{"compound": "Cd3F2Br4", "space_group": "#139", "system": "(100) face, 7.9 Å film", "method": "DFT-PBEsol", "surface energy [J/m²]": 0.10}
{"compound": "AgInSeTe", "space_group": "I212121", "system": "neutral In vacancy, 32-atom cell, from the pure elements", "method": "PET-MAD-S 1.6 (machine-learned potential)", "formation energy [eV]": 3.06}
{"compound": "In2Ga3As5", "space_group": "R3m", "method": "PET-MAD-S 1.6 (machine-learned potential)", "volume [Å³ per atom]": 25.1}
{"compound": "In2Ga2Te2SeS", "system": "sheet", "method": "PET-OMAD-S (machine-learned potential)", "mean in-plane Young's modulus of the sheet [N/m]": 50.47, "energy of mixing from In4Te2SeS and Ga4Te2SeS as such sheets [meV/atom]": 6.322}